Computed values

When PbZrO3 (lead(II) zirconate) (P4mm) (-0.75% biaxial strain in the (100) plane) is calculated with CHGNet 0.3.0 (machine-learned potential), the strain energy per atom is 0.980 meV per atom and the avg. in-plane stress (+ = tension) is -1.397 GPa.
When TaSiC2 (P63mc) (+3% uniaxial strain along [1-100]) is calculated with MACE-MPA-0 (machine-learned potential), the strain energy per atom is 6.343 meV per atom and the uniaxial stress (+ tensile, − compressive) is 5.479 GPa.
When rhombohedral Bi2Se3 (R-3m) (+2% biaxial strain in the (0001) plane, other dimensions held) is calculated with optB88-vdW, the strain energy per atom is 7.503 meV per atom and the avg. in-plane stress (+ = tension) is 1.884 GPa.
We ran PBE on β-trigermanium tetranitride (+2.4% biaxial strain in the (0001) plane, other dimensions held) and found that its strain energy per atom is 17.95 meV per atom and its avg. in-plane stress (+ = tension) is 8.866 GPa.